Within r²SCAN+U, CaCrO3 (Pnma) is found to have a net moment of 0.00 μB per atom.